Simulation summary

1. cubic perovskite LaAlO3, sheared by +1.5% between the [110] and [001] axes: PBE average nearest-neighbor distance 2.064 Å, shortest O–neighbor distance in the first coordination shell 1.908 Å, largest O–ligand distance in the first coordination shell 1.909 Å